Compound	Space group	Theory	Result
Br$_{6}$Cs$_{2}$MnSn	Fm-3m	r2SCAN+U+rVV10	calculated minimum direct energy gap 2.40 eV; calculated band gap including spin-orbit coupling 2.27 eV
Ca$_{2}$LiNpSe$_{4}$	P2/m	DFT-HSE06	calculated minimum direct energy gap 1.19 eV
BaS$_{3}$Te	Pnma	DFT-HSE06	calculated minimum direct energy gap 2.91 eV; calculated band gap including spin-orbit coupling 2.64 eV; calculated lowest direct energy gap with spin–orbit effects 2.85 eV
AgS$_{4}$SrTa	P2$_{1}$/m	DFT-HSE06	calculated minimum direct energy gap 3.15 eV; calculated band gap including spin-orbit coupling 2.86 eV; calculated lowest direct energy gap with spin–orbit effects 3.13 eV